{"compound": "TiN(111), with a full layer of O in the places of the next N, and H on one O in three versus amorphous SiO2 with 4.1 OH per nm²", "system": "initial uptake of HfCl4 after the inhibitor butylphosphonic acid (100 Pa; a layer with a one-molecule gap in each cell wherever it stays), precursor at 10 Pa", "method": "transition-state theory on optB88-vdW//r²SCAN+rVV10 (no better than guessing on published processes)", "remark": "r2SCAN+rVV10 missed its lab check on sticking probabilities; first steps on ideal surfaces, not a film's selectivity; one patch of a glass that a learned potential made; the slab has a lower form; this approach missed its lab check on selectivity; uptake on SiO2 may be too high; uptake on oxidised TiN is rough", "log₁₀ of the uptake-rate ratio of oxidized TiN to SiO₂ at 150 °C": 0.0, "log₁₀ of the uptake-rate ratio of oxidized TiN to SiO₂ at 250 °C": 0.0, "log₁₀ of the uptake-rate ratio of oxidized TiN to SiO₂ at 350 °C": 0.0}